Simulation summary

crystal, system, theory, remark, mean Born dynamical charge of potassium in the a direction [e], average Z*_bb(K) [e], mean Born effective charge Z*_cc of K [e], mean Born dynamical charge of niobium in the a direction [e], average Z*_bb(Nb) [e], mean Born effective charge Z*_cc of Nb [e]
KNbO3 perovskite, "(001) film at +3% biaxial strain, space group Amm2, pseudocubic axes a ≤ b", PBEsol on r2SCAN+rVV10 geometries, not checked against measurements, 1.20, 1.20, 1.15, 6.52, 6.52, 8.48